Simulation summary

Formula, Space group, Case, Method, Remark, Result
SrCrF6, P312, -, rSCAN, doubtful: it includes the strain energy of another functional's geometry, E_form -3.3 eV per atom
WTlOBr4, C2/m, (100) in-plane biaxial strain of +0.8%, r2SCAN+rVV10, -, volume 26 Å³ per atom
FeSi-type RuGe, -, [110] axis strained uniaxially by -1%, r2SCAN, without LO-TO splitting, maximum zone-center phonon frequency (no LO-TO splitting) 302 cm⁻¹
hexagonal barium bromide, P-62m, "uniaxial [1-100] strain of +3%, laterally clamped", r2SCAN, -, calculated minimum direct band gap 4.305 eV